GGA-PBE predicts that a 2D sheet of YCl (yttrium monochloride) (R-3m) (2-layer) has a work function of 4.75 eV.
MACE-MPA-0 (machine-learned potential) gives the (10-10) surface of NbMo2 (P-3m1) (15.5 Å film) a surface energy of 2.98 J/m2.